A Zn atom (bonded to 4 O at 1.91 to 2.03 Å) in amorphous InGaZnO4 (cooled at 270 K/ps) (defect-free, quenched sample 7) was studied in HSE06 on r2SCAN geometries (remark: such values missed their lab check; a learned potential made the glass), where its C_Q (e²qQ/h) of ⁶⁷Zn equals 18.4 MHz. Within PBEsol ΔSCF on r2SCAN geometries, a Hf atom (bonded to 7 O at 2.05 to 2.82 Å; 3.0 Å into the orthorhombic Hf0.5Zr0.5O2 from the electrode's outer plane that the polarization points towards) in a stack of orthorhombic Hf0.5Zr0.5O2 between TiN(111) electrodes with 5.6 more O per nm² (remark: atoms' shifts narrowly missed their lab check; one small model of the interface; the oxide has a head-to-head domain wall; a final state screened by an electron from the metal, up to 1 eV under the poorly screened one; the oxide's binding energies are probably too high) is found to have a Hf 4f binding energy relative to gas-phase HfF₄ (solid referenced to the Fermi level, gas to the vacuum level) of -8.36 eV. Within optB88-vdW//rev-vdW-DF2, tmm adsorbed on Si-terminated tetragonal MoSi2(112) (tmm: trimethylenemethane) (remark: the same calculation in rev-vdW-DF2 missed its lab check) is found to have a formation energy with CH₄(g) and H₂(g) as reference states of 2.67 eV. Within PBE0-D3(BJ)//ωB97X-D3(BJ), gaseous WO(OMe) (name: methoxooxotungsten) (remark: the doublet is spin-contaminated, so the true gap may differ much) is found to have a ΔEel(quartet → doublet) of 0.44 eV. Zn migration by the interstitial mechanism in Ti5Si3 (space group P63/mcm) was studied in r²SCAN, where its μ(Zn) in the lowest-energy state equals 0.03 μB, its ΔV_rel (ground state) equals 14.2 Å³, its shortest Zn-Ti distance in the lowest-energy state equals 2.47 Å and its shortest Zn-Si distance in the lowest-energy state equals 3.16 Å. Within ωB97M-V//ωB97X-D3(BJ), removal of one neutral fluorine atom from TaF₃(OH)⁺ in vacuum to leave TaF₂(OH)⁺ (remark: not checked against measurements) is found to have a dissociation energy at 0 K of 6.24 eV. TaIrTe4 (space group Pmn21) (r2SCAN structure, axes a < b < c) was studied in PBEsol + Boltzmann transport with a constant mean free path (remark: the same calculation in r2SCAN missed its lab check; without dispersion, so weakly bound layers or chains may lie too far apart; its Fermi surface is small, so slight doping could change this greatly; a component's sign depends on the scattering that is assumed; so anisotropic that a polycrystal's value can lie far from the mean), where its initial slope dρ_H/dB of the ordinary Hall resistivity for B ∥ a at 295 K (negative if electron-like) equals 178 ×10⁻¹⁰ m³/C, its 295 K ordinary Hall coeff. (low field, B along b, − for electrons, + for holes) equals 118 ×10⁻¹⁰ m³/C, its low-field ordinary Hall coefficient RH at 295 K for B ∥ c equals -238 ×10⁻¹⁰ m³/C and its orientationally averaged weak-field ordinary Hall coefficient at 295 K equals 19.4 ×10⁻¹⁰ m³/C. A C atom (bonded to 2 C and 2 Co) of intact adsorbed dicobalt hexacarbonyl tert-butylacetylene on RuAl(110) (clean surface) (1.00 nm⁻² coverage) was studied in r2SCAN on r2SCAN+rVV10 geometries (remark: at best metastable, as a reacted form is lower), where its net Bader charge of the carbon atom in the ground state equals -0.17 e, its Q_Bader of C (final state, incl. core-hole charge) equals -1.18 e and its Bader electrons gained by the adsorbate upon core-hole creation (overestimates the charge transfer) equals 0.90.